Computed values

4H-SiC:Mn (P63mc, [Mn] = 1.3×10²¹ cm⁻³, 2.78% of Si sites), neutral dopants periodically arranged on quasi-cubic sites (4 C neighbors, symmetry 3m), undoped lattice constants from r2SCAN, SOC omitted; r2SCAN (remark: not checked against measurements; another form is close in energy, and other methods may prefer it); calculated mean energy of the lowest majority-spin Mn d level in the gap above the valence band edge: 1.30 eV; calculated bottom of the lowest majority-spin Mn d level in the gap (above the valence band edge): 0.89 eV; calculated top of the lowest in-gap Mn d level in the majority-spin channel, above the VBM: 1.67 eV; percentage occupation of the lowest majority-spin Mn d-derived level in the band gap: 52 %; share on Mn of the lowest majority-spin Mn d level in the gap: 49 %